Simulation summary

We ran DFT (PBEsol) on the point defect W_{Mo} in cubic TaNbMoCr (F4̄3m) (1 out of 8) and found that its density of states within about 0.4 eV of the Fermi level is 0.896 states/eV per atom. When Ba3Cu2Fe2O5Se2 (Fmmm) is calculated with DFT (r2SCAN) (remark: not the ground state; doubtful: the run may have ended in a false, metastable or unconverged electronic or spin state), the density of states within about 0.4 eV of the Fermi level is 0.286 states/eV per atom, the spin polarisation near the Fermi level is -47.79 % and the largest spin moment on one atom is 3.853 μB. When the point defect Pd_{Cu} (site 2 of 2) in tetragonal PtCu₃ (I4/mmm) (1 out of 24) is calculated with r2SCAN+SOC, the density of states within about 0.4 eV of the Fermi level is 0.420 states/eV per atom. When YRuP (P-62m) is calculated with mBEEF, the density of states within about 0.4 eV of the Fermi level is 0.297 states/eV per atom. We ran hybrid DFT (HSE06) on Ni12Sn3Bi (P4/mmm) and found that its density of states within about 0.4 eV of the Fermi level is 0.293 states/eV per atom. We ran DFT (r2SCAN) on orthorhombic MnPdCo₅Ni (Amm2) and found that its density of states within about 0.4 eV of the Fermi level is 0.776 states/eV per atom, its spin polarisation near the Fermi level is -64.37 %, its largest spin moment on one atom is 3.604 μB and its energy of mixing from MnPdNi6 and MnPdCo6 in the P-6m2 structure is -4.583 meV/atom. We ran DFT (PBEsol) on hexagonal Mg₃Sc₃Rh₂ (P6̄2m) and found that its density of states within about 0.4 eV of the Fermi level is 0.740 states/eV per atom. We ran optB88-vdW on the point defect V_{Se}× (site 7 of 8) in monoclinic NbW₂MoSe₈ (Cm) (cell size N_atoms = 24) and found that its density of states within about 0.4 eV of the Fermi level is 0.172 states/eV per atom. When the point defect Vac_{S}× (site 2 of 8) in trigonal WMo₂VS₈ (P3m1) (cell size N_atoms = 36) is calculated with r2SCAN+D3(BJ), the density of states within about 0.4 eV of the Fermi level is 0.137 states/eV per atom, the spin polarisation near the Fermi level is -10.50 %, the net spin moment of the cell is 1.113 μB and the largest spin moment on one atom is 0.317 μB. When the point defect Au_{Ni} in orthorhombic La₄Pt₃Ni (Pmm2) (1 out of 4) is calculated with DFT (PBEsol) (remark: doubtful: the average over energy may be far from the value at the Fermi level itself, and can even change the other way), the density of states within about 0.4 eV of the Fermi level is 0.744 states/eV per atom. We ran DFT (PBEsol) on cubic W₃Ge (Pm3̄n) and found that its density of states within about 0.4 eV of the Fermi level is 0.463 states/eV per atom. When aluminum-site bismuth (site 1 of 7) in Al4 Mo1 (Cm) (x_Bi = 2.08%) is calculated with BLYP, the density of states within about 0.4 eV of the Fermi level is 0.293 states/eV per atom. We ran r2SCAN+SOC on orthorhombic Sr₂Mg₅Si₃ (Cmm2) and found that its density of states within about 0.4 eV of the Fermi level is 0.245 states/eV per atom. We ran hybrid DFT (HSE06) on the point defect Mn_{Al} (site 1 of 2) in D022 vanadium trialuminide (I4/mmm) (x_Mn = 6.67%) (remark: doubtful: the average over energy may be far from the value at the Fermi level itself, and can even change the other way) and found that its density of states within about 0.4 eV of the Fermi level is 0.168 states/eV per atom. When the point defect In_{La}× in tetragonal CaLa₂InO (P4/mmm) (cell size N_atoms = 30) is calculated with DFT (PBEsol), the density of states within about 0.4 eV of the Fermi level is 0.605 states/eV per atom. We ran TM on MgNiSi (Pnma) and found that its density of states within about 0.4 eV of the Fermi level is 0.375 states/eV per atom. When the point defect V_{Ru}× in tetragonal Hf₂RuGe₂ (P4/mbm) (cell size N_atoms = 30) is calculated with mBEEF, the density of states within about 0.4 eV of the Fermi level is 0.355 states/eV per atom. We ran DFT-LDA on the point defect Ir_{Al}× in tetragonal Ir₃InAl₂ (P4/mmm) (cell size N_atoms = 24) and found that its density of states within about 0.4 eV of the Fermi level is 0.393 states/eV per atom. We ran DFT (PBEsol) on the point defect Ga_{Zn} in tetragonal Pt₂CuZn (P4/mmm) (1 out of 8) (remark: doubtful: the average over energy may be far from the value at the Fermi level itself, and can even change the other way) and found that its density of states within about 0.4 eV of the Fermi level is 0.536 states/eV per atom. We ran TM on monoclinic Mn₂CoIrNi₅ (Cm) and found that its density of states within about 0.4 eV of the Fermi level is 1.134 states/eV per atom, its spin polarisation near the Fermi level is -21.07 % and its largest spin moment on one atom is 3.287 μB. We ran DFT (r2SCAN) on TiVS3 (P21/m) and found that its density of states within about 0.4 eV of the Fermi level is 0.637 states/eV per atom. When ZrPtGe (Pnma) is calculated with mBEEF, the density of states within about 0.4 eV of the Fermi level is 0.253 states/eV per atom. When the point defect V_{Cr}× in orthorhombic WCr₂BiO₈ (Cmmm) (cell size N_atoms = 24) is calculated with DFT (PBEsol), the density of states within about 0.4 eV of the Fermi level is 0.269 states/eV per atom, the spin polarisation near the Fermi level is 71.80 %, the net spin moment of the cell is 4.001 μB and the largest spin moment on one atom is 1.885 μB. We ran hybrid DFT (HSE06) on the point defect Pt_{Al} in 211 MAX phase Ti₂AlC (1 out of 8) and found that its density of states within about 0.4 eV of the Fermi level is 0.357 states/eV per atom.